Simulation summary

According to DD-r2SCANH, MgS (P4₂/mnm) (pressure: 6 GPa) has a computed electronic band gap of 4.63 eV.

According to sX-LDA, CuBiS2 (Pnma) (-1.6% uniaxial strain along [001]) has a computed electronic band gap of 1.28 eV. In the lab, unstrained CuBiS2 (Pnma) shows a band gap of 1.65 eV.